the Mn₂RuSn (110) surface (No. 216) (4.3 Å film) was studied in DFT (PBEsol), where its net magnetic moment μ equals 1.98 Bohr magnetons per atom.

Within DFT (PBEsol), the (110) surface of Sc2ZnGa (Fm-3m) (11.7 Å film) is found to have a N(E) within ~0.2 eV of E_F of 0.984 states/eV per atom.

Within DFT (r2SCAN), a neutral tin vacancy (V_Sn) in SnSi₅C₆ (No. 25) (48-atom cell, from the pure elements) (remark: doubtful: this method may have relaxed the cell to another structure than the given one) is found to have a formation enthalpy of 4.36 eV.

A neutral platinum vacancy (V_Pt) (site 4 of 4) in Pt₄S₆SeTe (No. 156) (36-atom cell) was studied in DFT (LDA), where its N(E) within ~0.4 eV of E_F equals 0.319 states/eV per atom.